DFT results

CoNiTe4 (space group P-3m1), (10-10) surface, 6.6 Å film | PBE | mean nearest-neighbour distance: 2.508 angstrom | height difference between the highest and lowest nuclei in the film: 5.872 angstrom | minimum nearest-neighbour distance: 2.480 angstrom